First-principles data

| Formula | Symmetry | Theory | Result |
|---|---|---|---|
| TmCe2Rb3S6 | C2/m | r²SCAN+rVV10 | electron effective mass 0.93 electron masses |
| In2Se5 | C2/m | r²SCAN with spin–orbit coupling | valence spin splitting 0.00 meV; valence spin splitting coefficient α 0.00 eV Å; conduction spin splitting 0.00 meV; conduction spin splitting coefficient α 0.00 eV Å |